{"formula": "Co7Ag", "sg": "Cm", "xc": "DFT (PBEsol)", "average volume per atom [Å^3/atom]": 11.2}